| Crystal | Case | Theory | Remark | Product-state length of the new C-Hf bond [Å] |
|---|---|---|---|---|
| amorphous HfF<sub>4</sub> | ligand transfer F* + B(CH3)3 → CH3* + BF(CH3)2, which hands CH3 to a top Hf atom (originally bonded to 6 F), 1.39 nm² surface cell | r2SCAN+rVV10 | one site of one small amorphous model | 2.18 |